DFT results

Q: What does r²SCAN give for orthorhombic Na₃CoH₆ (Pnma)?
A: The mean Bader basin volume (Na) is 9.6 Å³, the mean Bader basin volume (Co) is 11.8 Å³ and the mean Bader basin volume (H) is 10.8 Å³.

Q: What does r²SCAN give for orthorhombic Nd₄GaSbS₉ (Aea2)?
A: The electrons per atom (filled shells, Nd 5d) is 1.8, the electrons per atom (filled shells, Ga 4s) is 1.0, the band centre from the valence band top (filled shells, Ga 4s) is -7.28 eV, the electrons per atom (filled shells, Ga 4p) is 1.6, the electrons per atom (filled shells, Sb 5s) is 1.8 and the band centre from the valence band top (filled shells, Sb 5s) is -8.02 eV.

Task: estimate the r²SCAN result for Sr2ScPd3As4 (P-4m2).
Answer: absorption of a small sphere in water (400 to 700 nm) 15 μm²/μm³ and absorption of a small sphere in water (700 to 1350 nm) 12 μm²/μm³

Q: What does r²SCAN give for orthorhombic KRhUS₃ (Cmcm)?
A: The nearest neighbours (Rh–S) is 2.32 Å, the nearest neighbours (U–S) is 2.69 Å and the nearest neighbours (K–S) is 3.22 Å.

Task: estimate the r2SCAN+U result for monoclinic BaCuNiF₇ (C2).
Answer: bulk over shear modulus 2.06, longitudinal sound speed 4.74 km/s, transverse sound speed 2.57 km/s, mean sound speed 2.87 km/s, Debye temperature 366 K and minimum lattice thermal conductivity 1.0 W/(m K)

Q: What does r²SCAN give for orthorhombic Y₂IrPdSi₄ (Amm2)?
A: The permittivity at 633 nm (ε1) is 0.91 and the permittivity at 633 nm (ε2) is 13.

Task: estimate the r²SCAN result for rhombohedral Sc₄MgCu₂Au (R3̄m).
Answer: states at Fermi level with spin-orbit coupling 0.82 per eV per atom

Q: What does r²SCAN give for tetragonal Y₂ScP₂ (P4/mbm)?
A: The mean Bader basin volume (Y) is 16.0 Å³, the mean Bader basin volume (Sc) is 18.4 Å³ and the mean Bader basin volume (P) is 27.8 Å³.

Q: What does r²SCAN give for tetragonal MnPd₃Al₂ (P4/mmm)?
A: The calculated band gap is 0.00 eV.

Task: estimate the r²SCAN result for Ca2Zn5Al (Cmcm).
Answer: energy of formation -0.26 eV per atom

Task: estimate the r2SCAN+U+rVV10 result for monoclinic thallium iron trichloride (C2/m).
Answer: energy of formation -1.15 eV per atom

Task: estimate the r2SCAN+rVV10 result for CaLa2Te2 (P4/mbm).
Answer: mean Bader basin volume (Ca) 18.2 Å³, mean Bader basin volume (La) 28.4 Å³ and mean Bader basin volume (Te) 40.3 Å³